Crystal  Functional  Remark  E(triplet) − E(singlet) [kJ/mol]
gaseous RuO(CH3O)F3  r²SCAN-D4//ωB97X-D3(BJ)  -  12.3
gaseous RhClI2  PBE0-D3(BJ)//ωB97X-D3(BJ)  a ground state's spin is unsure  -0.8